Computed values

compound; space group; system; functional; remark; result
Si-terminated C54-TiSi2(111) surface with adsorbed cyclo[CH(SiH)CHCHCHCH]; -; -; RPBE//rev-vdW-DF2; the same calculation in rev-vdW-DF2 missed its lab check; energy of formation from SiH4(g), CH4(g) and H2(g) 6.76 eV
non-crystalline SiO2 with 4.1 surface OH groups per square nanometer; -; "reaction O-H* + Ru(EtCp)(dmpd) → O-Ru(EtCp)* + Hdmpd (Ru(EtCp)(dmpd) = (2,4-dimethylpentadienyl)(ethylcyclopentadienyl)ruthenium) at a full inhibitor layer of bis(dimethylamino)dimethylsilane (bound by SiMe2(NMe2)2 + H* → SiC4H12N* + C2H7N; 2.1 per nm²), less one molecule per cell,, 1.45 nm² cell, gas at 10 Pa"; transition-state theory on HSE06-D3(BJ)//r2SCAN+rVV10; "not checked against measurements; one patch of a glass that a learned potential made; the reference layer relaxed to a lower form; the slab has a lower form; with estimated vibrations"; "Ea for desorption of the gaseous product (Arrhenius, 250 °C) 0.79 eV; log10 of the desorption rate constant of the gaseous product in s⁻¹ at 250 °C 12.0"
Mo(110) with half a monolayer of O adsorbed at three-fold hollows in a (2×1) pattern; -; F atom (bonded to Si, and to Mo of the surface) of intact adsorbed SiF4, coverage 0.89 per nm²; RPBE ΔSCF on r2SCAN+rVV10 geometries; "not checked against measurements; partly dissociated, with a bond stretched by over 18%; at best metastable, as a reacted form is lower"; F 1s core-level shift (CLS) from F bound to Si in gas-phase SiF4 after conversion to the vacuum scale by adding the adsorbate-free surface's work function -4.96 eV
a-InGaZnO4; -; O atom (bonded to 2 In and 1 Zn at 1.92 to 2.12 Å), defect-free, quenched sample 4; r2SCAN with semicore states; "such values missed their lab check; a learned potential made the glass"; ¹⁷O NMR quadrupolar coupling parameter C_Q 4.93 MHz
non-crystalline HfO2 carrying 6.7 OH per nm² of surface; -; I atom (bonded to Hf, and to Hf of the surface) of intact adsorbed HfI4, coverage 0.84 per nm²; PBEsol ΔSCF on r2SCAN+rVV10 geometries; "not checked against measurements; one small patch, and a learned potential made the glass"; I 3d5/2 binding energy shift relative to I bonded to Hf in gas-phase HfI4 -2.73 eV
EtSH adsorbed on bare monoclinic WO3(001); -; coverage 0.92 per nm², intact; r2SCAN+rVV10; -; shortest adsorbate–surface S–W distance 2.80 angstrom
gas-phase reaction BiH3 → BiH + H2; -; -; CCSD(T)//PBE0-D3(BJ); "not checked against measurements; the products need a change of spin"; HTS − H_reactants at 298 K, single step 107.3 kJ mol⁻¹
gas-phase ion-pair formation e⁻ + SiCl2(thf) → SiCl(thf)⁺ + Cl⁻ + e⁻; -; thf: tetrahydrofuran; ωB97M-V//ωB97X-D3(BJ); not checked against measurements; minimum energy thermochemically required for the reaction at 0 K 6.42 eV
wurtzite gallium nitride; P63mc; Ca-vacancy pair (CaGa–VN), net spin 0 μB at charge +2 and 1 μB at charge +1; r2SCAN + one-dimensional multiphonon theory with HSE06 coupling; "from an extrapolated curve; other routes probably dominate; such values missed their lab check badly, and real capture can be far faster"; direct multiphonon electron capture cross-section at room temperature, charge state +2 2.8e-17 cm²
dissociation of adsorbed CH3NH2 into CH2NH2* and H* on Si-terminated NiSi2(111); -; -; harmonic transition-state theory on optB88-vdW//rev-vdW-DF2; the same calculation in rev-vdW-DF2 missed its lab check on barriers; "log10(kf/s⁻¹) at 200 °C -6.3; log10(kf/s⁻¹) at 300 °C -2.8; log10(kf/s⁻¹) at 400 °C -0.4; log₁₀(k_−1/s⁻¹), reverse step, per site with θ = 1 for each reacting adsorbate, T = 300 °C -1.6; log10 γ at 300 °C, γ = reaction probability per gas-surface collision -10.7"
W; Im-3m; dissolved Ru; DFT (r2SCAN); this method missed its lab check on differences between solutes; equilibrium activation enthalpy of vacancy-assisted diffusion, with its most stable site as the zero of energy 4.88 eV
lone Ru ad-atom directly on GaAs(110), with no layer in between; -; -; rev-vdW-DF2; "the same calculation in r2SCAN+rVV10 missed its lab check on metal adatoms; it lies within the top layers, so is no ordinary adatom; functionals disagree on its spin"; Ead, free-atom reference (negative for exothermic adsorption) -4.699 eV
gas-phase ion-pair formation e⁻ + BMe2(SMe) → BMe(SMe)⁺ + CH3⁻ + e⁻; -; -; r2SCAN-D4//ωB97X-D3(BJ); not checked against measurements; minimum energy thermochemically required for the reaction at 0 K 10.58 eV
RhAl; Pm-3m; free-standing 1.05 nm thick (110) film, 5 atomic layers, with 8 F atoms/nm² adsorbed in an ordered layer on the top face, 300 K, current along [001], by projection on atomic spheres; DFT (r2SCAN); -; "relative contribution of adsorbed fluorine to the ballistic conductance 1.8 %; fraction of the ballistic conductance carried by layer 1 from the top (Al/Rh) 21.9 %; fraction of the ballistic conductance carried by layer 2 from the top (Al/Rh) 18.0 %; fraction of the ballistic conductance carried by layer 3 from the top (Al/Rh) 13.7 %; fraction of the ballistic conductance carried by layer 4 from the top (Al/Rh) 16.5 %; fraction of the ballistic conductance carried by layer 5 from the top (Al/Rh) 28.1 %"
copper (Cu); Fm-3m; step edge parallel to [1-12] between (110) terraces, unreconstructed, one layer high, from the vicinal (13 11 -1) surface with terraces 12.4 Å wide; r2SCAN+rVV10 on rescaled PBEsol geometries; "rough, as it depends on the slab's thickness; such dipoles came out smaller than the few measured ones"; step-edge dipole p_step per unit cell along the step (positive if the work function drops) 0.029 D
bare α-Al2O3(0001); -; "reaction HfCl3* → HfCl2* + Cl* (further dissociation; following HfCl4 → HfCl3* + Cl*; the grafted Hf is bonded to three O of the surface), 1.37 nm² cell"; HSE06-D3(BJ)//r2SCAN+rVV10; "not checked against measurements; the initial surface has a lower form"; "reaction energy 1.21 eV; reaction energy to the product, at the best site found -0.42 eV"